First-principles data

bare Ru(0001) versus amorphous HfO2 with 6.7 OH per nm², initial uptake of bis(2,4-dimethylpentadienyl)ruthenium with no inhibitor, precursor at 10 Pa by transition-state theory on rev-vdW-DF2//r²SCAN+rVV10 (no better than guessing on published processes) (remark: this method missed its lab check on sticking probabilities; first steps on ideal surfaces, not a film's selectivity; one patch of a glass that a learned potential made; this approach missed its lab check on selectivity; uptake on HfO2 is rough; uptake on Ru(0001) may be too high) -> log10 of the uptake rate on Ru(0001) over that on HfO2 (150 °C) 9.3, log10 of the uptake rate on Ru(0001) over that on HfO2 (250 °C) 8.6, log10 of the uptake rate on Ru(0001) over that on HfO2 (350 °C) 8.0
amorphous In-Ga-Zn-O (In:Ga:Zn = 1:3:6), H atom (neighbours Zn at 1.56 Å (which has 3 O); nearest O at 2.62 and 2.67 Å) at interstitial H (charge -1; as H on metal; nearest metals Zn at 1.6 Å, Ga at 2.4 Å, Zn at 2.8 Å, Zn at 2.9 Å and Zn at 3.0 Å) by LAK on r²SCAN geometries (remark: such values missed their lab check, which had only other elements; a learned potential made the glass; usually not the lowest form at this charge) -> quadrupole coupling C_Q of ²H 0.074 MHz, field-gradient asymmetry η 0.02